Simulation summary

Crystal; Symmetry; Case; Functional; Shortest distance between the two In atoms [Å]
Ag₃Au₁₀Ga₉In₂La₆; C2; middle pair; PBEsol; 4.290
Ca₁₀Hg₅In; Cmme; far configuration; r2SCAN; 6.422